| formula | space group | system | theory | remark | surface energy σ [J m-2] |
|---|---|---|---|---|---|
| tetragonal Ag3Cu4 | #139 | (100) surface plane, 7.1 Å film | r²SCAN | - | 1.37 |
| Pb3O4 | Pbam | (100) surface, 17.0 Å film | LDA | doubtful: it includes the strain energy of another functional's geometry | 0.36 |
| tetragonal TiPd3Zn2 | #123 | (110) surface plane, 8.1 Å film | HSE | doubtful: it includes the strain energy of another functional's geometry | 1.56 |
| AuCu2Zn | Pmm2 | (110) surface, 8.7 Å film | r²SCAN | - | 1.13 |
| tetragonal RhCu5 | #123 | (110) surface plane, 3.7 Å film | HSE | doubtful: it includes the strain energy of another functional's geometry | 1.60 |
| orthorhombic BaYAgSe3 | #63 | (110) surface plane, 12.1 Å film | HSE12s | doubtful: it includes the strain energy of another functional's geometry | 0.55 |
| monoclinic Ta2SnO6 | #12 | (110) surface plane, 3.5 Å film | HISS+SOC | doubtful: it includes the strain energy of another functional's geometry | 0.69 |
| monoclinic CuInSTe | #9 | (010) surface plane, 4.1 Å film | PET-MAD-S 1.6 (machine-learned potential) | - | 0.33 |
| cubic K2Po | #225 | (111) surface plane, 19.1 Å film | GGA-PBEsol | - | 0.14 |
| AgInSeTe | Cc | (010) surface, 4.4 Å film | HSE | - | 0.22 |
| tetragonal ScHf4Zn5 | #123 | (110) surface plane, 6.9 Å film | PET-OMat-S (machine-learned potential) | - | 1.54 |
| Ba2MgAs2 | Cmc21 | (100) surface, 9.1 Å film | SCAN+rVV10 | doubtful: it includes the strain energy of another functional's geometry | 0.89 |